We ran r2SCAN+rVV10 on Be2CuBS4 (Pnma, orthorhombic) and found that its average volume per atom is 14.6 Å³/atom.